When the (Zn_Ga–V_Ga) defect complex in wurtzite GaN in P63mc (charge -1, spin 3/2, about C1 symmetry, nucleus: Ga with 4 N at 1.90 to 1.96 Å, 1.9 Å from the atom with the most spin) is calculated with PBEsol on HSE06 geometries, the CQ(⁶⁹Ga) is -12.4 MHz and the net spin within the atom's Voronoi cell is 0.001 electrons.